Simulation summary

## Li2Ca5(CO3)6·2H2O (space group P21/c)
HSE06+D3 results
V/N: 11.1 Å³ per atom